Simulation summary

Ca4HoO(BO3)3 (space group Cm)
functional: DFT-r2SCAN
remark: signs depend on the cell's orientation
piezoelectric modulus e31: 0.35 C/m²
piezoelectric modulus e32: 0.54 C/m²
piezoelectric modulus e33: -0.17 C/m²
piezoelectric modulus e35: -0.12 C/m²

La3ScO6 (space group Cmc21)
functional: DFT-r2SCAN
remark: signs depend on the cell's orientation
piezoelectric modulus e15: 0.28 C/m²
piezoelectric modulus e24: 0.29 C/m²
piezoelectric modulus e31: -0.14 C/m²
piezoelectric modulus e32: 0.04 C/m²
piezoelectric modulus e33: 0.19 C/m²

CuIn4AlSe8 (space group P-42m)
functional: r2SCAN+rVV10 and r2SCAN
remark: signs depend on the cell's orientation
piezoelectric modulus e14: -0.27 C/m²
piezoelectric modulus e36: -0.22 C/m²

Tl2HgSnTe4 (space group I-42m)
functional: r2SCAN+rVV10 and r2SCAN
remark: signs depend on the cell's orientation
piezoelectric modulus e14: 0.15 C/m²
piezoelectric modulus e36: 0.16 C/m²

NiRhTeO6 (space group P42nm)
functional: PBEsol+U
remark: signs depend on the cell's orientation
piezoelectric modulus e15: 0.46 C/m²
piezoelectric modulus e31: 0.05 C/m²
piezoelectric modulus e33: -0.26 C/m²

CaAgInF6 (space group P42nm)
functional: DFT-r2SCAN
remark: signs depend on the cell's orientation
piezoelectric modulus e15: -0.01 C/m²
piezoelectric modulus e31: -0.03 C/m²
piezoelectric modulus e33: 0.02 C/m²

LiBaB3S6 (space group Cc)
functional: DFT-r2SCAN
remark: signs depend on the cell's orientation
piezoelectric modulus e31: -0.11 C/m²
piezoelectric modulus e32: -0.04 C/m²
piezoelectric modulus e33: -0.06 C/m²
piezoelectric modulus e35: 0.00 C/m²

TaMnCoGa (space group F-43m)
functional: DFT-r2SCAN
remark: signs depend on the cell's orientation
piezoelectric modulus e14: -0.52 C/m²

Cu3P11 (space group Cm)
functional: DFT-r2SCAN
remark: signs depend on the cell's orientation
piezoelectric modulus e31: -0.07 C/m²
piezoelectric modulus e32: 0.02 C/m²
piezoelectric modulus e33: 0.26 C/m²
piezoelectric modulus e35: -0.01 C/m²

Cd3TeS2 (space group Fdd2)
functional: r2SCAN+rVV10 and r2SCAN
remark: signs depend on the cell's orientation
piezoelectric modulus e15: -0.24 C/m²
piezoelectric modulus e24: 0.25 C/m²
piezoelectric modulus e31: -0.21 C/m²
piezoelectric modulus e32: 0.24 C/m²
piezoelectric modulus e33: 0.02 C/m²

ordered Mg0.25Cd0.25Zn0.5O (space group I-42m)
functional: DFT-r2SCAN
remark: signs depend on the cell's orientation
piezoelectric modulus e14: 0.87 C/m²
piezoelectric modulus e36: 0.83 C/m²

Ca2Ga2O5 (space group Ima2)
functional: DFT-r2SCAN
remark: signs depend on the cell's orientation
piezoelectric modulus e15: -0.34 C/m²
piezoelectric modulus e24: -0.02 C/m²
piezoelectric modulus e31: -0.68 C/m²
piezoelectric modulus e32: -0.32 C/m²
piezoelectric modulus e33: 0.91 C/m²